{"formula": "AuCs₂Cl", "sg": "Fm3̄m", "case": "temperature: 600, bands: hse06, doping: 21", "xc": "Boltzmann transport with scattering in proportion to the density of states (r²SCAN's bands fitted to HSE06's, with spin-orbit coupling)", "S (n-type, 10²¹ cm⁻³, 600 K, 1/τ ∝ DOS) [μV/K]": -43, "thermopower at 600 K for hole doping of 10²¹ cm⁻³ in the DOS scattering model [μV/K]": 312}
{"formula": "CoCuO₂ delafossite", "case": "temperature: 600, bands: hse06, doping: 21", "xc": "Boltzmann transport with scattering in proportion to the density of states (r²SCAN's bands fitted to HSE06's, with spin-orbit coupling)", "S (n-type, 10²¹ cm⁻³, 600 K, 1/τ ∝ DOS) [μV/K]": -97, "thermopower at 600 K for hole doping of 10²¹ cm⁻³ in the DOS scattering model [μV/K]": 342}
{"formula": "Cu₃AgO₂", "sg": "I4₁32", "case": "temperature: 600, bands: hse06, doping: 21", "xc": "Boltzmann transport with scattering in proportion to the density of states (r²SCAN's bands fitted to HSE06's, with spin-orbit coupling)", "S (n-type, 10²¹ cm⁻³, 600 K, 1/τ ∝ DOS) [μV/K]": -30, "thermopower at 600 K for hole doping of 10²¹ cm⁻³ in the DOS scattering model [μV/K]": 34}
{"formula": "tetraarsenic tetrasulfide", "sg": "C2/c", "case": "temperature: 600, bands: hse06, doping: 21", "xc": "Boltzmann transport with scattering in proportion to the density of states (r²SCAN's bands fitted to HSE06's, with spin-orbit coupling)", "S (n-type, 10²¹ cm⁻³, 600 K, 1/τ ∝ DOS) [μV/K]": -124, "thermopower at 600 K for hole doping of 10²¹ cm⁻³ in the DOS scattering model [μV/K]": 54}
{"formula": "CuLiO₂", "sg": "C2/m", "case": "temperature: 600, bands: hse06, doping: 21", "xc": "Boltzmann transport with scattering in proportion to the density of states (r²SCAN's bands fitted to HSE06's, with spin-orbit coupling)", "S (n-type, 10²¹ cm⁻³, 600 K, 1/τ ∝ DOS) [μV/K]": -126, "thermopower at 600 K for hole doping of 10²¹ cm⁻³ in the DOS scattering model [μV/K]": 134}
{"formula": "NiFeZr₂Sb₂", "sg": "I4̄2d", "case": "temperature: 600, doping: 21", "xc": "scattering in proportion to the density of states in r²SCAN with spin-orbit coupling", "S (n-type, 10²¹ cm⁻³, 600 K, 1/τ ∝ DOS) [μV/K]": -52, "thermopower at 600 K for hole doping of 10²¹ cm⁻³ in the DOS scattering model [μV/K]": 180}